According to PBE0, ordered SnTe$_{0.25}$S$_{0.75}$ (Pm$\bar{3}$m) (remark: doubtful: it includes the strain energy of another functional's geometry) has a ΔE$_{mix}$ vs. Fm$\bar{3}$m SnTe and Fm$\bar{3}$m SnS of 36.93 meV per atom.
According to DFT (r2SCAN), ordered SnTe$_{0.5}$S$_{0.5}$ (P4/mmm) (remark: doubtful) has a ΔE$_{mix}$ vs. Fm$\bar{3}$m SnTe and Fm$\bar{3}$m SnS of 87.69 meV per atom.